Calculated properties

* the aqueous cleavage of the Al-O bond of Al(OH)F(H2O)-OAl(OH)2(H2O) (a cluster model of Al2O3) by HF2⁻, 3 further explicit waters, etchant at 1 mol/L, a path on which the metal first binds the new group: LC-ωPBE-D3(BJ)/SMD//B3LYP-D4 (remark: this method missed its lab check; includes the metal's uptake of water; the metal may hold too few waters; forms with a further bridge, which can be much lower, were left out) ΔGRC relative to isolated reactants (T = 25 °C) -24.3 kJ/mol, ΔG_TS1 relative to the sum of the isolated reactants (Al–F bond making, T = 25 °C) 2.6 kJ/mol
* non-crystalline In-Zn oxide of metal composition In:Zn = 1:3, Zn atom (bonded to 4 O; 2.99 Å from the defect) at two interstitial H from a split H2 (charge 0; as one H on metal and a hydroxyl; the metals nearest to either H are Zn at 1.6 Å, Zn at 2.3 Å, Zn at 2.4 Å, Zn at 2.4 Å and Zn at 2.6 Å): r²SCAN (remark: such values missed their lab check; a learned potential made the glass) QCC C_Q for Zn-67 -15.9 MHz, ηQ 0.57
* adsorbate-free β-Si3N4(10-10), Hf atom (in C6H17HfN3; bonded to 3 N, and to 2 N of the surface) of reacted Hf(NMe2)4 (split into C6H17HfN3 (on N and Si), H (on N) and C2H6N (on Si)), coverage 0.76 × 10¹⁴ cm⁻²: r2SCAN ΔSCF on r2SCAN+rVV10 geometries (remark: not checked against measurements; other products may be lower; less sure, as electrons probably drifted into a level that the hole pulls down; less sure for a transition metal in a compound) Hf 4f7/2 binding energy shift relative to Hf bonded to 4 N in gas-phase Hf(NMe2)4 1.88 eV, final-state part of the Hf 4f7/2 CLS vs. Hf bonded to 4 N in gas-phase TDMAH -1.09 eV
* Ta4N3 (space group I4/mmm, tetragonal), Ga_{Ta} defect, B1-derived structure with ordered vacancies, energetically preferred inequivalent site: r²SCAN Ga Bader charge 0.03 e, atomic magnetic moment of gallium 0 Bohr magnetons, relaxation volume 3.2 Å³, d_min(Ga-Ta) 2.51 angstrom, d_min(Ga-N) 2.54 angstrom
* AlTi2N (space group P63/mmc, hexagonal), diffusion of interstitial antimony: r²SCAN (remark: not checked against measurements) migration barrier within the (001) plane 1.37 eV, upper bound on the 3D migration barrier 9.60 eV, formation energy of the highest transition state for Sb migration, referenced to bulk Sb 3.58 eV, relative energy of the true interstitial configuration, referenced to the most stable configuration with the atom on a host site 1.32 eV, migration barrier for purely interstitial diffusion, without occupying a host lattice site 11.53 eV
* the reactant complex of the gas-phase protolysis YCl3 + (CH3)2NNH2 → Y(CH3N(CH3)NH)Cl2 + HCl, singlet: PW6B95-D3(BJ)//ωB97X-D3(BJ) (remark: not checked against measurements) relative enthalpy at 298 K (vs. separated reactants) -171.3 kJ/mol
* second activated complex formed as water breaks the Si–O bond of SiF3-OSiH3 (a cluster mimicking SiO2) in an aqueous medium, 6 further explicit waters, in pure water, associative path; at this point: H transfer: B3LYP-D4/C-PCM Si-O bond distance (bond to the leaving group) 1.663 angstrom, magnitude of the imaginary vibrational frequency 265 1/cm
* AlMo3 (space group Pm-3n, cubic), diffusion of interstitial boron, at the top of the highest barrier on the 3D diffusion pathway, 3 Mo and 2 Al neighboring B: r²SCAN B Bader charge -1.33 e, boron atomic volume V from Bader partitioning 11.2 Å³